DFT results

Crystal  Case  Theory  Remark  Result
Br-terminated Si(100)-(2×1) (one Br per dimer atom)  one impact of a neutral 25 eV Ne atom, incidence normal to the surface, impact site 0.1 Å from the uppermost Si atom, passing 0.77 Å from Br sitting 2.1 Å above the top and 0.10 Å from Si sitting at the top, target at 0 K, depths relative to the host's topmost atom, positive down  r2SCAN molecular dynamics  one trajectory, not a mean  potential energy gained by the system at time 112.1 fs 8.56 eV; potential energy gained by the system at time 490.1 fs 8.11 eV
rearranged form of amorphous HfO2 with F, then modified (O replaced by 2 F: 1.7 per nm²)  recoil ejection of HfF from the surface, single-trajectory MD, 16.27 eV recoil of the whole HfF group along the outward surface normal, 1 Hf-O and 6 Hf-F bonds to the surface, Hf 1.76 Å below the highest atom, 1.19 nm² cell, 0 K  r2SCAN molecular dynamics  may be off, as the trajectory didn't conserve energy well; a learned potential made the glass  potential energy gained by the system at time 143.41 fs 9.16 eV; potential energy gained by the system at time 166.9 fs 8.59 eV; potential energy gained by the system at time 193.82 fs 9.24 eV